{"compound": "Si(110):H with one Si–H bond per top-layer atom", "system": "reaction Si-H* + MoCl5 → Si-MoCl4* + HCl, 1.25 nm² supercell", "method": "optB88-vdW//r²SCAN+rVV10", "remark": "r2SCAN+rVV10 missed its lab check on barriers; a spin crossing wasn't calculated", "activation barrier relative to the adsorbed state [eV]": 1.27, "ΔETS (vs. separated reactants) [eV]": 0.63}
{"compound": "β-Si3N4(0001) with 6.0 OH and 6.0 NH per nm², carrying the product of O-H* + Ru(dmpd)2 → O-Ru(dmpd)* + Hdmpd", "system": "reaction Ru(dmpd)* + H2 → RuH(dmpd)* + H* (with that H on an atom that held the fragment), 1.50 nm² supercell", "method": "rev-vdW-DF2//r²SCAN+rVV10", "remark": "not checked against measurements; the precursor's own reaction is doubtful; the slab has a lower form", "activation barrier relative to the adsorbed state [eV]": 0.78, "ΔETS (vs. separated reactants) [eV]": 0.57, "reaction energy from the separated reactants to the adsorbed products [eV]": 0.15}
{"compound": "pristine TiN(100)", "system": "reaction Ru(acac)2(CO)2 → Ru(acac)(CO)2* + acac* (Ru(acac)2(CO)2 = bis(acetylacetonato)dicarbonylruthenium), 1.78 nm² supercell", "method": "RPBE//r²SCAN+rVV10", "remark": "r2SCAN+rVV10 missed its lab check on barriers; from a constrained structure, not a true saddle; the adsorbed molecule has a nearly broken bond", "activation barrier relative to the adsorbed state [eV]": 1.03}
{"compound": "amorphous MoO3 with 4.1 OH per nm² (a model of molybdenum's native oxide), carrying the product of O-H* + Mo(NMe2)4 → O-Mo(NMe2)3* + HNMe2", "system": "reaction Mo(NMe2)3* + H2 → MoH(NMe2)2* + HNMe2, 1.46 nm² cell", "method": "r²SCAN+rVV10", "remark": "not checked against measurements; a spin crossing wasn't calculated; includes a rearrangement of the surface; its electronic state is in doubt; one patch of a glass that a learned potential made; the precursor's own reaction is doubtful", "activation barrier relative to the adsorbed state [eV]": 1.00}
{"compound": "bare Ir(111)", "system": "reaction RuCp2 → Ru(C5H5)* + C5H5* (RuCp2 = bis(cyclopentadienyl)ruthenium), 1.02 nm² cell", "method": "optB88-vdW//r²SCAN+rVV10", "remark": "r2SCAN+rVV10 missed its lab check on barriers; crowded by its periodic images; from a constrained structure, not a true saddle; the adsorbed molecule has a nearly broken bond", "activation barrier relative to the adsorbed state [eV]": 1.53}
{"compound": "clean (110) facet of W", "system": "reaction WF6 → WF5* + F*, 1.13 nm² supercell", "method": "RPBE//r²SCAN+rVV10", "remark": "r2SCAN+rVV10 missed its lab check on barriers; a lower, reacted state exists", "activation barrier relative to the adsorbed state [eV]": 0.14}
{"compound": "clean c-TaN(100), distorted", "system": "reaction Hf(NEtMe)4 → C12H31HfN4* + H* (by C-H scission, with the H going to the surface's N; Hf(NEtMe)4 = tetrakis(ethylmethylamido)hafnium), 1.54 nm² supercell", "method": "r²SCAN+rVV10", "remark": "this method missed its lab check on barriers; a structure isn't fully relaxed; the ideal slab's distortion is peculiar to this cell", "activation barrier relative to the adsorbed state [eV]": 1.01, "ΔETS (vs. separated reactants) [eV]": -2.86}
{"compound": "pristine TiC(100)", "system": "reaction [C4H9S]* + Hf(NMe2)4 → NMe2* + [C4H9S]Hf(NMe2)3 (Hf(NMe2)4 = tetrakis(dimethylamido)hafnium) at a full inhibitor layer of butanethiol (bound by BuSH → C4H9S* + H*; 2.5 per nm²), less one molecule per cell,, 1.21 nm² supercell", "method": "optB88-vdW//r²SCAN+rVV10", "remark": "not checked against measurements; crowded by its periodic images; from a constrained structure, not a true saddle", "activation barrier relative to the adsorbed state [eV]": 1.41}
{"compound": "chlorinated monoclinic HfO₂(1̄11) surface with 2.3 terminal and 6.9 bridging Cl atoms per nm²", "system": "reaction Cl* + aniline → NHPh* + HCl, 1.31 nm² supercell", "method": "optB88-vdW//r²SCAN+rVV10", "remark": "r2SCAN+rVV10 missed its lab check on barriers; a lower path may exist; includes the strain of a crowded layer; the saddle may be that of another motion", "activation barrier relative to the adsorbed state [eV]": 1.54, "ΔETS (vs. separated reactants) [eV]": 0.79}
{"compound": "methylated amorphous SiO2 (a model of SiOCH), with 2.8 Si-CH3 and 1.4 OH per nm², carrying the product of O-H* + CoCp2 → O-Co(C5H5)* + CpH", "system": "reaction Co(C5H5)* + H2 → CoH* + CpH, 1.45 nm² cell", "method": "rev-vdW-DF2//r²SCAN+rVV10", "remark": "not checked against measurements; a spin crossing wasn't calculated; one patch of a glass that a learned potential made; the precursor's own reaction is doubtful; the slab may have a lower form", "activation barrier relative to the adsorbed state [eV]": 0.67, "ΔETS (vs. separated reactants) [eV]": -0.06}
{"compound": "clean (110) facet of Mo", "system": "reaction CH3O3S* → CH3O2S* + O* at a full inhibitor layer of methanesulfonic acid (bound by MeSO3H → CH3SO3* + ½ H2; 5.9 per nm²), 1.54 nm² supercell", "method": "r²SCAN+rVV10", "remark": "this method missed its lab check on layers' densities and losses", "kinetic barrier [eV]": 1.44}
{"compound": "H/Ru(0001) (θ = 1 ML, fcc hollows)", "system": "reaction Ru(tmm)(CO)3 → Ru(tmm)(CO)2* + CO* (Ru(tmm)(CO)3 = tricarbonyl(trimethylenemethane)ruthenium), 1.01 nm² supercell", "method": "r²SCAN+rVV10", "remark": "this method missed its lab check on barriers", "activation barrier relative to the adsorbed state [eV]": 1.35, "ΔETS (vs. separated reactants) [eV]": 0.82}